DFT results

compound	symmetry	case	theory	remark	result
3C-SiC	F-43m	La on Si's site, charge -1, no free-carrier scattering	HSE06 (partly with r2SCAN force constants) + T-matrix and Boltzmann transport	the same calculation in r2SCAN missed its lab check on dopants that give free carriers; the defect's scattering is probably a little low; may not be converged in the phonon mesh; from a small supercell, whose images affect the defect strongly	lattice thermal conductivity at 300 K (1e17 defects/cm³) 537 W/(m K); lattice thermal conductivity at 300 K (1e18 defects/cm³) 509 W/(m K); lattice thermal conductivity at 300 K (1e19 defects/cm³) 390 W/(m K); lattice thermal conductivity at 300 K (1e20 defects/cm³) 172 W/(m K)
diamond (carbon)	-	substitutional Ni (NiC), q = +1, 1 unpaired spin, without phonon-carrier scattering	r2SCAN + T-matrix and Boltzmann transport	this method missed its lab check on dopants that give free carriers; leaves out scattering by the defect's spin or reorientation; rough, as its spin state depends on the k-points; rough, as a distortion around the defect is nearly unstable	lattice thermal conductivity at 300 K (1e17 defects/cm³) 2230 W/(m K); lattice thermal conductivity at 300 K (1e18 defects/cm³) 1980 W/(m K); lattice thermal conductivity at 300 K (1e19 defects/cm³) 1170 W/(m K); lattice thermal conductivity at 300 K (1e20 defects/cm³) 297 W/(m K); lattice thermal conductivity at 300 K (1e21 defects/cm³) 44.3 W/(m K)